Calculated properties

DFT-r2SCAN gives a Ga atom (bonded to 4 O; 3.46 Å from the defect) at an O vacancy (charge 0; the missing O was bonded to 1 In and 3 Zn; nearest metals Zn at 1.7 Å, Zn at 1.9 Å, In at 2.0 Å, Zn at 2.5 Å and Ga at 3.5 Å) in am-InGaZnO₄ (remark: such values missed their lab check; a learned potential made the glass; it may ionize in a larger cell) a quadrupole interaction constant C_Q of the ⁷¹Ga nucleus of 19.7 MHz and an asymmetry parameter η of the electric field gradient tensor of 0.57.